DFT results

With PBE, we obtain for Mg$_{2}$CdZnO$_{4}$ (space group Pm) (remark: doubtful: it includes the strain energy of another functional's geometry) a formation energy of -1.89 eV per atom.
With PBEsol, we obtain for Ag$_{2}$LiCl$_{2}$Br(11-20) (space group P3m1) (d$_{slab}$ = 5.8 Å) an ionization potential of 6.38 eV.
With r²SCAN+SOC, we obtain for a W-for-Nb substitution (W$_{Nb}$) in HfNbCN (space group R3m) (on 1 of 7 sublattice sites) (remark: doubtful: it includes the strain energy of another functional's geometry) a substitution energy of 1.98 eV.
With PBEsol, we obtain for ZnIn$_{2}$TeSe$_{3}$ (space group Cm) an atomic volume of 28.3 Å3/atom.